Q: What does PBEsol+DMFT give for Cr$_2$Co$_3$Ni$_3$S$_8$ [F222, orthorhombic]?
A: The theoretical band gap is 0.0 eV.

Q: What does HSE06 give for BaLaNiRuO$_6$(100) [I$\bar{4}$, tetragonal] (5.5 Å slab) (remark: doubtful: the run may have ended in a false, metastable or unconverged electronic or spin state)?
A: The theoretical band gap is 2.0 eV.

Task: estimate the HSE06 result for a slab model of the (110) surface of CdO (cadmium monoxide) (around 11 angstroms thick, outermost cadmium swapped out for magnesium).
Answer: theoretical band gap 1.9 eV

Q: What does HSEsol give for PuOBr [P4/nmm] (remark: doubtful)?
A: The theoretical band gap is 1.5 eV.

Q: What does HSE06 give for SnGe$_4$C(100) [I$\bar{4}$m2, tetragonal] (d$_{slab}$ = 3.8 Å, hydrogen termination)?
A: The theoretical band gap is 0.8 eV.

Task: estimate the HISS result for a 2D form of ZrSn$_2$S$_5$Se [Cm, monoclinic] (1-layer).
Answer: theoretical band gap 1.8 eV

Task: estimate the HISS result for LiBeN(001) [P2$_1$/c, monoclinic] (7.1 Å slab).
Answer: theoretical band gap 2.8 eV

Q: What does HSE12s give for Mg$_3$Rh$_2$Zn$_4$(100) [C2/m, monoclinic] (12.5 Å slab)?
A: The theoretical band gap is 0.0 eV.